Within r²SCAN, (Ca, Zr)-codoped w-AlN with Ca on 16.7% and Zr on 16.7% of cation sites (σ = 0, single SQS configuration, Al$_{32}$Ca$_8$Zr$_8$N$_{48}$) is found to have a static dielectric tensor component ε$_{11}$ = ε$_{22}$ at constant strain (3 ∥ c) of 10.25 and a static dielectric constant along c at fixed strain of 13.72. An O atom (bonded to 2 In and 2 Zn; 2.54 Å from the defect) at interstitial H (charge +1; as a hydroxyl; nearest metals Zn at 2.5 Å, Zn at 2.5 Å, In at 2.6 Å, Zn at 2.7 Å and Ga at 3.1 Å) in InGaZnO$_4$ (amorphous) was studied in LAK on r²SCAN geometries (remark: such values missed their lab check; a learned potential made the glass; includes a lasting rearrangement of the glass), where its ¹⁷O quadrupole coupling C_Q (eQV_zz/h) equals 1.85 MHz.